According to r²SCAN, the $\mathrm{Pd_{Ni}}$ defect (site 1 of 4) in MgSc$_3$Ni$_8$ in #8 (substituted fraction x = 1/24) has an a-axis length of 8.359 Å, a unit cell dimension b of 4.826 Å, a lattice parameter c of 8.431 Å, a mean distance between the dopant and its 6 nearest neighbours of 2.506 Å and a ΔV/V (per-atom volumes) of 1.239 %.

At the PET-OMat-S (machine-learned potential) level, Mo$_{12}$SnPb$_3$ in #202 shows an incompressibility of 193 GPa.